First-principles data

Q: What does r2SCAN give for orthorhombic TaCoCuAl (Pmm2)?
A: The formation energy is 0.00 eV/atom.

Task: estimate the r2SCAN result for hexagonal ScAl₂Sb₃ (P6̄m2) (remark: doubtful: it includes the strain energy of another functional's geometry).
Answer: formation energy -0.27 eV/atom

Task: estimate the PBE result for Cs2AgCoF6 (Fm-3m) (remark: doubtful: it includes the strain energy of another functional's geometry).
Answer: formation energy -2.07 eV/atom

Q: What does PBE give for monoclinic Cu₄SiCS₆ (C2)?
A: The formation energy is -0.14 eV/atom.